First-principles data

| compound | symmetry | functional | result |
|---|---|---|---|
| MoMn2Al2Si4 | C222 | DFT (r2SCAN) | B0 194 GPa |
| Li6VCl8 Suzuki phase | - | DFT (r2SCAN) | max. atomic moment 2.47 μ_B; μ0M 0.00 T; FM stabilisation energy against the most favourable competing order -1 meV per magnetic atom |
| Ce2Mg15Ni2 | Cmmm | DFT (r2SCAN) | average volume per atom 22.5 Å3/atom |
| MgMnTc2O6 | R3 | r2SCAN+U | E_form -2.06 eV/atom |
| CeNiGe3 | Cmmm | DFT (r2SCAN) | average volume per atom 18.8 Å3/atom |
| NaMnH3 | Pm-3m | DFT (r2SCAN) | density 2.76 g/cc; formation energy ΔEcp relative to the most competing phases 34 meV/atom; cohesive energy (E_coh) 2.41 eV/atom; DOS at EF 0.24 per eV per atom |
| VCl2·2H2O | P2_1 | r2SCAN+rVV10 | density 2.29 g/cc; formation energy ΔEcp relative to the most competing phases 20 meV/atom; cohesive energy (E_coh) 3.82 eV/atom |
| Ti2OsPt | I4/mmm | DFT (PBE) | density 13.02 g/cc; cohesive energy (E_coh) 6.82 eV/atom; DOS at EF 1.09 per eV per atom |